DFT results

Calculations on a sulfur-vacancy complex (V_Si–S_Si) in diamond cubic silicon (space group Fd-3m, #227) (charge +1, spin 1/2, about Cs symmetry, nucleus: Si with 4 Si at 2.35 to 2.36 Å, 5.89 Å from the atom with the most spin) with r2SCAN on HSE06 geometries yield a local spin population from Voronoi analysis of 0.015 electrons.